We ran r2SCAN+rVV10 on a random substitutional alloy of (Bi0.75Fe0.25)2S3 (space group P1) (remark: The cell didn't keep the structure that is given, since its atoms moved up to 1.2 Å from their sites, so its values are those of a distorted form) and found that its mixing energy is 61.6 meV/atom, its interaction parameter is 0.821 eV per shared site, its density is 5.67 g/cm³ and its volume above Vegard's law is 7.4 %.
When O1-nickel dioxide(0001) surface (outermost layer O, subsurface Ni, from the bulk band edges) is calculated with r2SCAN+U+rVV10, the ionization potential is 8.73 eV.
When GdSO5H(10-1) surface (space group P2_1/c) (outermost layer O (out of O4H2), subsurface O (out of GdO), S, O, Gd (out of GdO), O, O3H2 (out of O4H2) and O, from the bulk band edges) is calculated with r2SCAN, the ionization potential is 8.06 eV.
When a neodymium atom occupying a zinc lattice site in Zn4P6N12S (space group I-43m) is calculated with r2SCAN with HSE06 band edges (remark: 4f levels left out), the transition level above valence band (-2/-3) is 5.52 eV and the transition level below conduction band (-2/-3) is 0.31 eV.